Calculated properties

When NaScTe2 [Pnma] is calculated with DFT (r2SCAN), the density ρ is 4.71 g/cm³ and the atomization energy per atom is 3.79 eV atom⁻¹.

When Cs3AuO [P6_3/mmc] is calculated with DFT (r2SCAN), the density ρ is 5.38 g/cm³, the formation energy with respect to competing phases is -36 meV/atom and the atomization energy per atom is 2.51 eV atom⁻¹.

We ran r²SCAN+rVV10 on CsFe2As2 [I4/mmm] (non-spin-polarized) and found that its density ρ is 6.15 g/cm³, its atomization energy per atom is 3.49 eV atom⁻¹ and its density of states at the Fermi energy is 1.157 per eV per atom.

When In3Sb2As [I-4m2] is calculated with r²SCAN+rVV10, the density ρ is 5.66 g/cm³, the formation energy with respect to competing phases is 18 meV/atom and the atomization energy per atom is 3.00 eV atom⁻¹.

We ran DFT-PBE on Na4VO4Cl [P-1] and found that its density ρ is 2.54 g/cm³, its formation energy with respect to competing phases is 33 meV/atom and its atomization energy per atom is 4.44 eV atom⁻¹.

We ran DFT (r2SCAN) on BaRu2S2 [I4/mmm] and found that its density ρ is 6.95 g/cm³, its formation energy with respect to competing phases is 321 meV/atom, its atomization energy per atom is 4.97 eV atom⁻¹ and its density of states at the Fermi energy is 0.68 per eV per atom.

In experiments on GdH2 (Fm-3m), the density is 7.08 g/cm³. We ran DFT-PBE on GdH2 [Fm-3m] and found that its density ρ is 7.11 g/cm³, its formation energy with respect to competing phases is -20 meV/atom, its atomization energy per atom is 3.41 eV atom⁻¹ and its density of states at the Fermi energy is 0.32 per eV per atom.

When InGaS3 [R3m] is calculated with DFT (r2SCAN), the density ρ is 4.11 g/cm³, the formation energy with respect to competing phases is 26 meV/atom and the atomization energy per atom is 3.59 eV atom⁻¹.

We ran DFT (r2SCAN) on TlFe4Te5 [C2/m] and found that its density ρ is 5.56 g/cm³, its formation energy with respect to competing phases is 22 meV/atom and its atomization energy per atom is 3.35 eV atom⁻¹.

We ran DFT (r2SCAN) on KDy(SO4)2 [P-3m1] and found that its density ρ is 3.38 g/cm³ and its formation energy with respect to competing phases is 31 meV/atom.

When Cs2SrSnI6 [P4/mmm] is calculated with r²SCAN+rVV10, the density ρ is 4.16 g/cm³, the formation energy with respect to competing phases is 53 meV/atom and the atomization energy per atom is 3.01 eV atom⁻¹.

Experimentally, UO3 (γ) has a density of 8.02 g/cm³. When UO3 [Cmmm] is calculated with DFT (r2SCAN), the density ρ is 6.10 g/cm³, the formation energy with respect to competing phases is 57 meV/atom and the atomization energy per atom is 6.66 eV atom⁻¹.

We ran DFT (r2SCAN) on Be4ReN5 [I-4] and found that its density ρ is 5.58 g/cm³, its formation energy with respect to competing phases is 43 meV/atom and its atomization energy per atom is 5.45 eV atom⁻¹.

We ran r²SCAN+U on K2CoMnF6 [Fm-3m] and found that its density ρ is 3.62 g/cm³ and its formation energy with respect to competing phases is -1 meV/atom.

We ran DFT (r2SCAN) on Na2LiSn [R-3m] and found that its density ρ is 2.94 g/cm³, its formation energy with respect to competing phases is 73 meV/atom, its atomization energy per atom is 1.97 eV atom⁻¹ and its density of states at the Fermi energy is 0.35 per eV per atom.

We ran DFT (r2SCAN) on Li2Mg(CO3)2 [P-1] and found that its density ρ is 2.56 g/cm³, its formation energy with respect to competing phases is 14 meV/atom and its atomization energy per atom is 5.47 eV atom⁻¹.

When PtAc2N2 [I4/mmm] is calculated with DFT (r2SCAN), the density ρ is 11.44 g/cm³, the formation energy with respect to competing phases is -137 meV/atom and the atomization energy per atom is 5.74 eV atom⁻¹.

We ran DFT (r2SCAN) on BaMn2P2 [I4/mmm] and found that its density ρ is 4.82 g/cm³, its formation energy with respect to competing phases is -225 meV/atom and its atomization energy per atom is 4.10 eV atom⁻¹.

When CaGeF6 [R-3] is calculated with DFT (r2SCAN), the density ρ is 3.29 g/cm³, the formation energy with respect to competing phases is -38 meV/atom and the atomization energy per atom is 4.71 eV atom⁻¹.

We ran DFT (r2SCAN) on K2Ti2Sb2O [I4/mmm] and found that its density ρ is 4.27 g/cm³, its atomization energy per atom is 3.95 eV atom⁻¹ and its density of states at the Fermi energy is 0.06 per eV per atom.

In the lab, Co2P (Pnma) shows a density of 7.55 g/cm³ (theoretical density). When Co2P [Pnma] is calculated with DFT (r2SCAN), the density ρ is 7.75 g/cm³, the formation energy with respect to competing phases is 50 meV/atom, the atomization energy per atom is 4.69 eV atom⁻¹ and the density of states at the Fermi energy is 0.25 per eV per atom.

When Hf4CoP [P6_222] is calculated with DFT (r2SCAN), the density ρ is 12.51 g/cm³, the formation energy with respect to competing phases is 75 meV/atom, the atomization energy per atom is 6.23 eV atom⁻¹ and the density of states at the Fermi energy is 0.85 per eV per atom.

We ran DFT (r2SCAN) on Mn3Rh [I4/mmm] and found that its density ρ is 7.90 g/cm³, its formation energy with respect to competing phases is 8 meV/atom, its atomization energy per atom is 4.10 eV atom⁻¹ and its density of states at the Fermi energy is 0.43 per eV per atom.

When BaFe3GaS7 [P1] is calculated with DFT (r2SCAN), the density ρ is 3.67 g/cm³, the formation energy with respect to competing phases is 66 meV/atom and the atomization energy per atom is 4.21 eV atom⁻¹.

When Ba4CeMn3O12 [R-3m] is calculated with r²SCAN+U, the density ρ is 6.19 g/cm³ and the formation energy with respect to competing phases is -9 meV/atom.

We ran DFT (r2SCAN) on MnNi4Ga [Cmcm] and found that its density ρ is 8.75 g/cm³, its atomization energy per atom is 4.39 eV atom⁻¹ and its density of states at the Fermi energy is 0.446 per eV per atom.

When NaBa2PuO6 [Fm-3m] is calculated with DFT (r2SCAN), the density ρ is 6.84 g/cm³, the formation energy with respect to competing phases is -69 meV/atom and the atomization energy per atom is 5.33 eV atom⁻¹.

When LiAgCoF6 [P4_2nm] is calculated with DFT (r2SCAN), the density ρ is 4.47 g/cm³, the formation energy with respect to competing phases is 29 meV/atom and the atomization energy per atom is 3.71 eV atom⁻¹.

As measured, K2Te (Fm-3m) has a density of 2.51 g/cm³ (fluorite, X-ray) and a cohesive energy of 2.52 eV per atom (heats of formation). When K2Te [Fm-3m] is calculated with DFT (r2SCAN), the density ρ is 2.50 g/cm³, the formation energy with respect to competing phases is -179 meV/atom and the atomization energy per atom is 2.55 eV atom⁻¹.

We ran DFT (r2SCAN) on NaAlSe2 [I4/mcm] and found that its density ρ is 3.74 g/cm³, its formation energy with respect to competing phases is 21 meV/atom and its atomization energy per atom is 3.64 eV atom⁻¹.

When CaFe4Au3O12 [Im-3] is calculated with r²SCAN+U, the density ρ is 7.99 g/cm³, the formation energy with respect to competing phases is 41 meV/atom and the density of states at the Fermi energy is 0.67 per eV per atom.

When K2Cu2NiO4 [C2/m] is calculated with DFT (r2SCAN), the density ρ is 3.90 g/cm³, the formation energy with respect to competing phases is 23 meV/atom and the atomization energy per atom is 3.95 eV atom⁻¹.